Calculated properties

monoclinic Ti2ZrMoSe7Te (Pm)
functional: MACE-MPA-0 (machine-learned potential)
remark: doubtful: it includes the strain energy of another functional's geometry
energy of mixing ΔE_mix (reference states: Ti2Zr2Se7Te and Ti2Mo2Se7Te, both in space group Pm): 29.92 meV per atom